GGA-PBE gives Pb2SnS2Se (Cm) a ΔH_f of -0.50 eV/atom.